transition-state theory on optB88-vdW//r2SCAN+rVV10 gives HfCl4 adsorbed on a full inhibitor layer of CF3C2H4SH (bound by CF3C2H4SH → C3H4SF3* + ½ H2; 5.7 per nm²) on bare Ru(0001) (1.57 nm² cell, gas at 10 Pa) (remark: not checked against measurements; with estimated vibrations) a log10 of the equilibrium fractional coverage by the intact molecule at 250 °C, ignoring reactions of -9.3.